{"compound": "InGaZnO₄ (amorphous, quench rate = 3 K/ps)", "system": "O atom (bonded to 2 Ga and 1 Zn; 3.30 Å from the defect) at interstitial H (charge +1; as a hydroxyl; nearest metals Zn at 2.4 Å, Zn at 2.5 Å, In at 2.6 Å, Ga at 2.9 Å and In at 3.0 Å)", "method": "LAK on r²SCAN geometries", "remark": "such values missed their lab check; a learned potential made the glass; includes a lasting rearrangement of the glass", "quadrupole coupling C_Q of ¹⁷O [MHz]": 4.81}